Simulation summary

Crystal  Space group  System  Method  Remark  Result
TiV15  Pm-3m  -  HSE06  -  mean atomic volume 13 Å^3/atom
ordered In0.25Ga0.75P0.5As0.5  R3m  P = 8 GPa  r²SCAN  -  a-axis length 3.881 Å; c 38.43 Å; ρ 5.323 g/cm³; average nearest-neighbor distance ⟨dNN⟩ 2.360 Å; mean distance d_avg of the 4 nearest atoms from the P site 2.359 Å
ordered Hg0.4Cd0.6Te  R3m  under biaxial strain of +2% in the (11-20) plane  BLYP+D3(BJ)  -  E_strained − E_unstrained 4.492 meV per atom; mean biaxial stress (tension positive) 1.072 GPa
Sc2CdGa2  P4/mbm  -  SevenNet-l3i5 (machine-learned potential)  without LO-TO splitting  highest Γ-point phonon frequency 234 1/cm